Calculations on Lu4O9Sr3 (R3, No. 146) with DFT-HSE06 yield a high-frequency relative permittivity of 3.50, a n of 1.87, a double refraction of 0.024, a normal-incidence reflectivity from ε∞ of 0.092 and an electronic polarisability of 26.6 Å³ per formula unit.
Calculations on AgBi2S3Cl (P21/m) with DFT-HSE06 yield a high-frequency relative permittivity of 9.63, a n of 3.10, a double refraction of 0.521, a normal-incidence reflectivity from ε∞ of 0.263 and an electronic polarisability of 29.3 Å³ per formula unit.
Calculations on BaHfO6SrZr (P21, No. 4) with DFT-HSE06 yield a high-frequency relative permittivity of 4.07, a n of 2.02, a double refraction of 0.012, a normal-incidence reflectivity from ε∞ of 0.114 and an electronic polarisability of 17.2 Å³ per formula unit.
Calculations on Rb3BP2 (C2/c) with r2SCAN and r2SCAN+rVV10 yield a high-frequency relative permittivity of 4.01, an ε0 − ε∞ of 3.79, a n of 2.00, a double refraction of 0.421, a normal-incidence reflectivity from ε∞ of 0.112 and an electronic polarisability of 22.8 Å³ per formula unit.
With DFT-r2SCAN, we obtain for InLa3S6 (P21212, No. 18) a high-frequency relative permittivity of 6.97, an ε0 − ε∞ of 12.1, a n of 2.64, a double refraction of 0.068, a normal-incidence reflectivity from ε∞ of 0.203 and an electronic polarisability of 38.7 Å³ per formula unit.
Calculations on B2BaGeS6 (P1, No. 1) with DFT-r2SCAN yield a high-frequency relative permittivity of 5.73, an ε0 − ε∞ of 4.70, a n of 2.39, a double refraction of 0.121, a normal-incidence reflectivity from ε∞ of 0.169 and an electronic polarisability of 29.0 Å³ per formula unit.
Calculations on HORb (Cmc21, No. 36) with DFT-HSE06 yield a high-frequency relative permittivity of 2.41, a n of 1.55, a double refraction of 0.006, a normal-incidence reflectivity from ε∞ of 0.047 and an electronic polarisability of 3.59 Å³ per formula unit.
With DFT-r2SCAN, we obtain for In3O7V (Cmcm, No. 63) (remark: has imaginary modes) a high-frequency relative permittivity of 6.09, a n of 2.47, a double refraction of 0.443, a normal-incidence reflectivity from ε∞ of 0.179, an electronic polarisability of 19.8 Å³ per formula unit and a frequency of the highest polar LO mode of 1025 cm^-1.